Calculated properties

Within MACE-MPA-0 (machine-learned potential), tin dioxide in P3221 is found to have an E − E(P6222) of -47.24 meV per atom.